Computed values

We ran DFT (r2SCAN) on Co₂Ge₈Ni₃Pd₃ (space group Pm) (-0.8% biaxial strain in the (100) plane) and found that its density of states within about 0.4 eV of the Fermi energy is 0.342 states/eV per atom.

When Al₆C₁₀Hf₃Ta₃ (space group P3̄m1) is calculated with DFT-PBE, the density of states within about 0.4 eV of the Fermi energy is 0.178 states/eV per atom.

We ran DFT-PBE on gold diantimonide (space group Pa3̄) (remark: doubtful) and found that its density of states within about 0.4 eV of the Fermi energy is 0.491 states/eV per atom.

When H₄NiZn₂ (space group Cmmm) is calculated with DFT-PBEsol, the density of states within about 0.4 eV of the Fermi energy is 0.113 states/eV per atom.

We ran rev-vdW-DF2 on AlB₅N₆ (space group P3m1) and found that its density of states within about 0.4 eV of the Fermi energy is 0.118 states/eV per atom.

We ran GFN1-xTB (tight binding) on Si7C6Ge (space group R3m) (at 4 GPa) and found that its density of states within about 0.4 eV of the Fermi energy is 0.180 states/eV per atom.

We ran DFT-PBEsol on Al₁₂Mo (space group Im3̄) (+0.75% shear strain between [110] and [001]) and found that its density of states within about 0.4 eV of the Fermi energy is 0.321 states/eV per atom, its E_strained − E_unstrained is 0.143 meV atom⁻¹ and its shearing stress (τ) is 0.399 GPa.

When HfN₆NbZr₄ (space group Cm) (-1.5% biaxial strain in the (001) plane) is calculated with DFT (r2SCAN), the density of states within about 0.4 eV of the Fermi energy is 0.324 states/eV per atom, the E_strained − E_unstrained is 9.927 meV atom⁻¹ and the average in-plane normal stress (+ tensile, − compressive) is -9.104 GPa.